Calculated properties

formula	functional	remark	Arrhenius activation energy for diffusion, including any point-defect formation term [eV]
volume diffusion of As in fcc Cu	DFT (PBEsol)	the same calculation in r2SCAN missed its lab check	1.78